Simulation summary

## Ge2CrWTe6, sheet
GGA-PBEsol results
maximum local spin moment: 2.911 μ_B

## Zr2S2SeTe, neutral Te-on-Se antisite in a sheet, 36-atom cell, from the pure elements
BLYP results
remark: doubtful: it includes the strain energy of another functional's geometry
defect formation energy: 0.9 eV

## spinel CdIn2O4 (Fd-3m), neutral Cd vacancy, 28-atom cell
GGA-PBEsol results
total spin moment ms of the cell: 1.999 μ_B
maximum local spin moment: 0.376 μ_B

## Bi₂Te₃ (bismuth telluride), Bi_Te× center (6-fold site) in a sheet, supercell of 35 atoms
HSE results
conduction band minimum below the vacuum level: 5.3 eV

## (100) PtNiSi₂ surface (Pmn2₁, no. 31), 3.5 Å thick layer
PET-OMat-S (machine-learned potential) results
γ_surf: 1.4 J/m2

## alpha-cristobalite SiO2 (P41212), neutral O vacancy, 24-atom cell, Si-rich
r²SCAN results
defect formation energy: 1.0 eV

## (110) TiTaC₂ surface (P4/mmm, no. 123), 13.3 Å thick layer
LDA results
DOS near EF (about ±0.2 eV): 0.314 states/eV per atom

## HfCoIrSi2 (Cmme), (110) surface, 9.5 Å film
WC results
remark: doubtful
WF: 4.7 eV